DFT results

Compound & Symmetry & Case & Method & Remark & Result \\
\hline
Sc10Ge4N3 & #139 & neutral Ge vacancy (V_Ge) (12-fold site), 34-atom simulation cell, with respect to the elemental phases & DFT-PBEsol & - & energy of formation 3.98 eV \\
NbMoAlC (niobium molybdenum aluminum carbide) & #186 & vanadium incorporated on the Mo sublattice, site fraction 1/8 & r²SCAN+rVV10 & - & density of states within about 0.4 eV of the Fermi energy 0.424 states/eV per atom \\
Y2Nb2C3 (yttrium niobium carbide) & #2 & neutral N interstitial (N_i), 35 atoms per supercell & r²SCAN+D3(BJ) & - & density of states within about 0.4 eV of the Fermi energy 0.384 states/eV per atom \\
In4S3Se2Te & #8 & - & DFT (r2SCAN) & - & density of states within about 0.4 eV of the Fermi energy 0.057 states/eV per atom \\
Mg-Zr-Zn compound MgZr5Zn4 & #123 & - & PET-OMat-S (machine-learned potential) & - & enthalpy of formation -0.21 eV atom⁻¹ \\
Ba-Sr-Ca compound BaSr2Ca4 & #156 & (11-20) slab, 6.0-Å-thick slab & hybrid DFT (HSE06) & doubtful: it includes the strain energy of another functional's geometry & surface formation energy 0.41 J/m^2 \\
Ir-Pt-Ni-Al compound IrPt2NiAl4 & #42 & - & DFT (r2SCAN) & - & cell parameter a 5.785 Å; b-axis lattice constant 5.786 Å; c 12.99 Å; crystallographic density D_x 11.44 g/cm^3; mean distance to the closest neighbouring atom 2.538 Å; avg. distance from Pt to its 12 NNs 2.709 Å \\
Ag-Cu compound Ag4Cu & #63 & (001) slab, 8.0-Å-thick slab & SOGGA & doubtful: the k-mesh, or the interpolation on it, may be too coarse & density of states within about 0.2 eV of the Fermi energy 0.308 states/eV per atom \\
Zr-Pd-Hg compound Zr3PdHg4 & #139 & - & DFT-PBEsol & - & K_0 118 GPa \\
Hf3RhCoCuAl3 & P-6 & - & DFT (r2SCAN) & - & density of states within about 0.4 eV of the Fermi energy 0.375 states/eV per atom \\
Fe-Pt-Ni compound Fe3Pt2Ni7 & #115 & Co incorporated on the Fe sublattice (Co_Fe) (next to 8 Ni and 4 Pt), 16.7% Co-doped & DFT (r2SCAN) & - & density of states within about 0.4 eV of the Fermi energy 0.703 states/eV per atom; electron spin polarization in an energy window around E_F -60.26 %; net spin magnetization integrated over the cell 30.17 μB; maximum spin magnetic moment on a single atom 3.334 μB \\
MgLu2Ge2 (magnesium lutetium germanide) & #127 & (100) slab, 10.6-Å-thick slab & DFT-PBEsol & - & work function φ 3.22 eV \\
CaLa2CoO6 (calcium lanthanum cobalt oxide) & #148 & neutral F interstitial (F_i), 30-atom simulation cell, with respect to the elemental phases & r²SCAN+rVV10 & doubtful: it includes the strain energy of another functional's geometry & energy of formation -1.02 eV \\
MnRh2Ga & Fm-3m & - & HISS & - & magnetization M 1.22 μB/atom \\
Mg-Ag-In compound Mg5AgIn4 & #123 & - & PET-OMat-S (machine-learned potential) & - & lowest ω_opt(Γ) (< 0 if imaginary) 25.76 1/cm \\
CsRbLiSb & P21/m & - & DFT (r2SCAN) & - & electron band mass 0.21 m_e \\
ScAl2B3N6 & #157 & - & MACE-MPA-0 (machine-learned potential) & - & volume 8.8 Å³ per atom \\
Au-Cu compound AuCu & #221 & - & hybrid DFT (HSE06) & - & theoretical band gap 0.00 eV \\
cubic perovskite BaMoO3 & Pm-3m & Sc substituting for Mo, 1 in 8 & PBEsol+DMFT & - & max. long-lived d moment (PM state) 0.514 μB; maximum equal-time d-shell moment 1.797 μB \\
In3AlAs4 (indium aluminum arsenide) & #38 & Ga incorporated on the In sublattice (Ga_In) (site 1 of 2), site fraction 1/12 & DFT-PBEsol & - & substitution energy E_sub -0.18 eV \\
ZnInSiN3 & #9 & - & DFT (LDA) & - & enthalpy of formation -0.95 eV atom⁻¹ \\
Ta3Si2 (tantalum silicide) & #127 & neutral Ta vacancy (V_Ta) (6-fold site), 30 atoms per supercell & DFT (r2SCAN) & - & density of states within about 0.4 eV of the Fermi energy 0.390 states/eV per atom \\
MoP (molybdenum phosphide) & #156 & Bi incorporated on the Mo sublattice (Bi_Mo), site fraction 1/18 & SCAN & - & density of states within about 0.4 eV of the Fermi energy 0.376 states/eV per atom \\
Al8PAs5Sb2 & #6 & neutral Al vacancy (V_Al) (site 7 of 8), 64 atoms per supercell & optB88-vdW & doubtful: the moment doesn't fit the electron count, so bands are partly filled on this k-mesh & net spin magnetization integrated over the cell 0.752 μB; maximum spin magnetic moment on a single atom 0.136 μB \\